DFT results

At the PET-OMAD-S (machine-learned potential) level, NbTi2SiGe5 [C2, #5] shows a shear modulus (Hill average) of 92.28 GPa, a Young's modulus (Hill average) of 224.1 GPa, a Poisson's ratio (Hill average) of 0.214, a longitudinal speed of sound in a polycrystal of 6.030 km/s, a transverse speed of sound in a polycrystal of 3.637 km/s and an elastic Debye temperature of 481.9 K. At the DFT-r2SCAN level, Mg3Ga2O6 [R3m] shows a shear modulus (Hill average) of 52.16 GPa, a Young's modulus (Hill average) of 141.1 GPa, an elastic constant C11 of 236.7 GPa, an elastic constant C12 of 155.4 GPa and an elastic constant C13 of 98.82 GPa. At the EAM (force field) level, NiAgPd3Al [P-6m2] shows a shear modulus (Hill average) of 16.82 GPa, a Young's modulus (Hill average) of 48.43 GPa, an elastic constant C11 of 170.3 GPa, an elastic constant C12 of 137.8 GPa, an elastic constant C13 of 81.18 GPa and an elastic constant C33 of 262.1 GPa. At the SevenNet-l3i5+D3(BJ) (machine-learned potential) level, Rb$_3$NbO$_4$ [No. 121] shows a shear modulus (Hill average) of 7.01 GPa, a Young's modulus (Hill average) of 19.70 GPa, an elastic constant C11 of 46.39 GPa, an elastic constant C12 of 30.47 GPa, an elastic constant C13 of 30.45 GPa and an elastic constant C33 of 37.51 GPa. At the rev-vdW-DF2 level, TeAsI [No. 156] shows a shear modulus (Hill average) of 15.58 GPa, a Young's modulus (Hill average) of 38.70 GPa, an elastic constant C11 of 66.64 GPa, an elastic constant C12 of 17.16 GPa and an elastic constant C13 of 12.29 GPa. According to DFT-HSE06, Ca$_3$Ag$_2$Sn [No. 123] (remark: doubtful) has a shear modulus (Hill average) of 20.75 GPa, an elastic constant C11 of 58.77 GPa, an elastic constant C12 of 22.05 GPa, an elastic constant C33 of 56.02 GPa, a Poisson's ratio (Hill average) of 0.265 and a longitudinal speed of sound in a polycrystal of 3.721 km/s. At the PET-MAD-S 1.6 (machine-learned potential) level, Be2Ge2P3Sb [C2] shows a shear modulus (Hill average) of 52.88 GPa, a Young's modulus (Hill average) of 128.6 GPa, a Poisson's ratio (Hill average) of 0.216, a longitudinal speed of sound in a polycrystal of 5.993 km/s, a transverse speed of sound in a polycrystal of 3.605 km/s and an elastic Debye temperature of 442.7 K. At the MACE-MPA-0 (machine-learned potential) level, NiMoF$_6$ [No. 148] shows a shear modulus (Hill average) of 24.79 GPa, a Young's modulus (Hill average) of 56.11 GPa, an elastic constant C11 of 52.03 GPa, an elastic constant C12 of -5.96 GPa, an elastic constant C13 of 20.20 GPa and an elastic constant C33 of 78.00 GPa. At the DFT-PBEsol level, AgSnSb [No. 216] shows a shear modulus (Hill average) of 12.66 GPa, a Young's modulus (Hill average) of 35.78 GPa, an elastic constant C11 of 96.56 GPa, an elastic constant C12 of 53.90 GPa, an elastic constant C44 of 8.81 GPa and a Poisson's ratio (Hill average) of 0.412. At the MACE-MPA-0 (machine-learned potential) level, Sr$_3$ZnO$_4$ [No. 221] shows a shear modulus (Hill average) of 61.94 GPa, a Young's modulus (Hill average) of 151.9 GPa, an elastic constant C11 of 188.7 GPa, an elastic constant C12 of 44.37 GPa, an elastic constant C44 of 55.94 GPa and a Poisson's ratio (Hill average) of 0.226. According to PET-OMat-S (machine-learned potential), Cs2K2ZnBi2 [R-3m] has a shear modulus (Hill average) of 4.96 GPa, a Young's modulus (Hill average) of 12.61 GPa, an elastic constant C11 of 16.84 GPa, an elastic constant C12 of 6.10 GPa, an elastic constant C13 of 3.36 GPa and an elastic constant C33 of 24.34 GPa. According to PET-OMat-S (machine-learned potential), Fe$_3$CoPdCu [No. 156] has a shear modulus (Hill average) of 48.13 GPa, a Young's modulus (Hill average) of 131.6 GPa, an elastic constant C11 of 276.4 GPa, an elastic constant C12 of 126.7 GPa, an elastic constant C13 of 96.29 GPa and an elastic constant C33 of 289.3 GPa. According to MACE-MPA-0 (machine-learned potential), Ag2Sb2MnSe6 [C2/m] has a shear modulus (Hill average) of 12.92 GPa, a Young's modulus (Hill average) of 34.99 GPa, a Poisson's ratio (Hill average) of 0.354, a longitudinal speed of sound in a polycrystal of 3.068 km/s, a transverse speed of sound in a polycrystal of 1.459 km/s and an elastic Debye temperature of 168.1 K. At the GFN1-xTB (tight binding) level, Ag$_7$Ga [No. 69] shows a shear modulus (Hill average) of 19.52 GPa, a Young's modulus (Hill average) of 54.94 GPa, a Poisson's ratio (Hill average) of 0.407, a longitudinal speed of sound in a polycrystal of 3.679 km/s, a transverse speed of sound in a polycrystal of 1.455 km/s and an elastic Debye temperature of 185.4 K. According to PET-OMAD-S (machine-learned potential), C15 HfW2 [Fd-3m] has a shear modulus (Hill average) of 81.19 GPa, a Young's modulus (Hill average) of 216.3 GPa, an elastic constant C11 of 309.2 GPa, an elastic constant C12 of 167.2 GPa, an elastic constant C44 of 88.76 GPa and a Poisson's ratio (Hill average) of 0.332. According to MACE-MPA-0 (machine-learned potential), Sc$_4$FeCu$_3$ [No. 47] has a shear modulus (Hill average) of 44.29 GPa, a Young's modulus (Hill average) of 113.5 GPa, a Poisson's ratio (Hill average) of 0.281, a longitudinal speed of sound in a polycrystal of 5.256 km/s, a transverse speed of sound in a polycrystal of 2.899 km/s and an elastic Debye temperature of 375.6 K. At the PET-MAD-S 1.6 (machine-learned potential) level, Ag$_3$AuIn$_8$ [No. 98] shows a shear modulus (Hill average) of 13.12 GPa, a Young's modulus (Hill average) of 36.49 GPa, a highest zone-centre vibration of the computed cell of 163.7 cm⁻¹, an energy relative to the P422 order of -1.156 meV/atom, a Poisson's ratio (Hill average) of 0.391 and a longitudinal speed of sound in a polycrystal of 2.876 km/s. According to MACE-MPA-0 (machine-learned potential), Zr4ZnC2Bi [P-6m2] has a shear modulus (Hill average) of 55.63 GPa, a Young's modulus (Hill average) of 142.4 GPa, an elastic constant C11 of 209.7 GPa, an elastic constant C12 of 88.95 GPa, an elastic constant C13 of 61.35 GPa and an elastic constant C33 of 148.6 GPa. According to SevenNet-0 (machine-learned potential), Co5Ni [Cmmm] has a shear modulus (Hill average) of 60.73 GPa, a Young's modulus (Hill average) of 160.7 GPa, a Poisson's ratio (Hill average) of 0.323, a longitudinal speed of sound in a polycrystal of 5.090 km/s, a transverse speed of sound in a polycrystal of 2.603 km/s and an elastic Debye temperature of 391.4 K. According to PET-OMat-S (machine-learned potential), CdTiN2 [Pna21] has a shear modulus (Hill average) of 42.91 GPa, a Young's modulus (Hill average) of 116.3 GPa, a Poisson's ratio (Hill average) of 0.355, a longitudinal speed of sound in a polycrystal of 5.901 km/s, a transverse speed of sound in a polycrystal of 2.799 km/s and an elastic Debye temperature of 386.5 K. According to PET-OMAD-S (machine-learned potential), Y4Ir7Si6 [Im-3m] has a shear modulus (Hill average) of 107.0 GPa, a Young's modulus (Hill average) of 266.8 GPa, an elastic constant C11 of 294.0 GPa, an elastic constant C12 of 116.2 GPa, an elastic constant C44 of 121.1 GPa and a Poisson's ratio (Hill average) of 0.247. At the MACE-MPA-0 (machine-learned potential) level, Sc$_2$SbSe [No. 166] (constrained to the Sc$_2$SbTe lattice) shows a shear modulus (Hill average) of 28.54 GPa, a Young's modulus (Hill average) of 68.78 GPa, an elastic constant C11 of 72.30 GPa, an elastic constant C12 of 19.51 GPa, an elastic constant C13 of 22.58 GPa and an elastic constant C33 of 75.88 GPa. At the EAM (force field) level, Co5Pd [P-3m1] shows a shear modulus (Hill average) of 58.84 GPa, a Young's modulus (Hill average) of 159.0 GPa, an elastic constant C11 of 275.5 GPa, an elastic constant C12 of 135.8 GPa, an elastic constant C13 of 118.8 GPa and an elastic constant C33 of 304.4 GPa. According to DFT-PBEsol, CaInBr3 [R3m] has a shear modulus (Hill average) of 7.83 GPa, a Young's modulus (Hill average) of 20.50 GPa, an elastic constant C11 of 29.10 GPa, an elastic constant C12 of 12.19 GPa and an elastic constant C13 of 13.94 GPa. At the PET-OMAD-S (machine-learned potential) level, ZrNbSi$_2$As$_2$ [No. 99] shows a shear modulus (Hill average) of 85.73 GPa, a Young's modulus (Hill average) of 212.7 GPa, an elastic constant C11 of 235.0 GPa, an elastic constant C12 of 88.74 GPa, an elastic constant C13 of 79.89 GPa and an elastic constant C33 of 263.0 GPa. At the rVV10 level, C7H4Cl2O [P21] shows a shear modulus (Hill average) of 4.33 GPa, a Young's modulus (Hill average) of 11.81 GPa and a Poisson's ratio (Hill average) of 0.364. At the SevenNet-l3i5 (machine-learned potential) level, Sc$_2$CdGa$_2$ [No. 127] shows a shear modulus (Hill average) of 26.31 GPa, a Young's modulus (Hill average) of 71.04 GPa, an elastic constant C11 of 112.5 GPa, an elastic constant C12 of 60.64 GPa, an elastic constant C13 of 69.61 GPa and an elastic constant C33 of 89.70 GPa. At the SevenNet-0 (machine-learned potential) level, MnFeCo$_2$Pt$_4$ [No. 25] shows a shear modulus (Hill average) of 44.87 GPa, a Young's modulus (Hill average) of 122.5 GPa, a Poisson's ratio (Hill average) of 0.365, a longitudinal speed of sound in a polycrystal of 3.734 km/s, a transverse speed of sound in a polycrystal of 1.722 km/s and an elastic Debye temperature of 240.6 K. At the MACE-MPA-0 (machine-learned potential) level, Mn$_2$W$_5$ [No. 12] shows a shear modulus (Hill average) of 104.8 GPa, a Young's modulus (Hill average) of 275.1 GPa, a Poisson's ratio (Hill average) of 0.312, a longitudinal speed of sound in a polycrystal of 4.830 km/s, a transverse speed of sound in a polycrystal of 2.526 km/s and an elastic Debye temperature of 342.2 K. At the PET-OMat-S (machine-learned potential) level, HfPdCo [No. 107] shows a shear modulus (Hill average) of 40.19 GPa, a Young's modulus (Hill average) of 110.2 GPa, an elastic constant C11 of 166.9 GPa, an elastic constant C12 of 134.0 GPa, an elastic constant C13 of 122.5 GPa and an elastic constant C33 of 194.9 GPa. At the SevenNet-0 (machine-learned potential) level, Cd$_4$ZnS$_4$Se [No. 160] shows a shear modulus (Hill average) of 13.94 GPa, a Young's modulus (Hill average) of 38.43 GPa, an elastic constant C11 of 76.31 GPa, an elastic constant C12 of 42.65 GPa, an elastic constant C13 of 37.59 GPa and an elastic constant C33 of 84.43 GPa. At the DFT-PBEsol level, ytterbium(II) chloride [No. 58] (remark: 4f levels left out) shows a shear modulus (Hill average) of 14.83 GPa, a Young's modulus (Hill average) of 37.64 GPa, a Poisson's ratio (Hill average) of 0.269, a longitudinal speed of sound in a polycrystal of 3.007 km/s and a transverse speed of sound in a polycrystal of 1.690 km/s.